Simulation summary

* SrCaZnSbAs [Cmc2₁]: DFT (r2SCAN) bandgap (r2SCAN, SOC not included) 0.72 eV
* La₂SbTe [P4/mmm]: r²SCAN+rVV10 electric field gradient Vzz at Sb 1.14 ×10²¹ V/m², electric field gradient asymmetry η at the antimony nucleus 0.00, Sb quadrupolar coupling constant CQ (absolute value) 15.0 MHz, Sb NQR frequency ν_NQR (highest line) 4.50 MHz, electric field gradient Vzz at Te -1.67 ×10²¹ V/m², electric field gradient asymmetry η at the tellurium nucleus 0.00
* Na₃Ce₂InS₆ [C2/m]: DFT (r2SCAN) electron effective mass for density of states calculations 1.4 m₀, effective conduction band density of states (300 K) 4.2e+19 cm⁻³, energy of the next same-spin conduction band above the lowest conduction band 0.67 eV, effective hole mass for density of states calculations 37 m₀, VB effective density of states at 300 K 5.7e+21 cm⁻³, energy separation to the next valence band of the same spin 2.07 eV
* Rb₃K₂ReO₆ [C2/m]: DFT (r2SCAN) number of 4p electrons per rubidium atom in filled states 5.9, occupied Rb 4p band center relative to the valence band maximum -10.20 eV, number of 3p electrons per potassium atom in filled states 6.0, occupied K 3p band center relative to the valence band maximum -12.09 eV, number of 5d electrons per rhenium atom in filled states 3.8, occupied Re 5d band center relative to the valence band maximum -4.17 eV
* Ag₈SnTe₆ [Pmn2₁]: r²SCAN+rVV10 shifted to the HSE06 gap theoretical absorption onset energy minus bandgap 0.49 eV, energy at which direct absorption first reaches 10 per micrometre 2.06 eV, coefficient of direct absorption for 589 nm light 12 per μm, ideal solar cell efficiency for a 0.5 μm thick absorber with direct absorption only 18.5 %
* Tm₆Zn₂₃ [Fm3̄m]: DFT (r2SCAN) ΔHf -0.35 eV atom⁻¹
* Ac₂ZnCoO₆ [R3̄]: r²SCAN+U O quadrupolar coupling constant CQ (absolute value) 6.38 MHz, O NQR frequency ν_NQR (highest line) 1.91 MHz
* Rb2Ca2USe6 [C2/m]: r²SCAN+rVV10 shifted to the HSE06 gap theoretical absorption onset energy minus bandgap 0.40 eV, energy at which direct absorption first reaches 10 per micrometre 2.62 eV, coefficient of direct absorption for 589 nm light 0.00 per μm, ideal solar cell efficiency for a 0.5 μm thick absorber with direct absorption only 13.8 %
* LiNbFeSn [F4̄3m]: DFT (r2SCAN) theoretical band-gap energy 0.82 eV
* Y₃Ir₂Zn [P4/mmm]: DFT (r2SCAN) real part of the dielectric function at 633 nm -6.2, imaginary part of the relative permittivity at 633 nm 12
* LaSc₂In₃ [P4/mmm]: DFT (r2SCAN) atomic volume 25.0 Å³ per atom
* LiBaLaTeO₆ [F4̄3m]: DFT (r2SCAN) bandgap (r2SCAN, SOC not included) 3.92 eV
* Ag4Au2Bi3 [C2/m]: DFT (r2SCAN) total DOS at the Fermi energy calculated with SOC 0.43 per eV per atom
* C16H12MnN2O4 [P-1]: hybrid DFT (HSE06) theoretical band-gap energy 2.66 eV
* CsLuNiO₃ [Cmcm]: hybrid DFT (HSE06) theoretical band-gap energy 3.49 eV
* YAu₂Ga₂ [P4/nmm]: DFT (r2SCAN) CIE L* 79, CIELAB a* 0.00, b* value 9, CIELAB chroma C* 9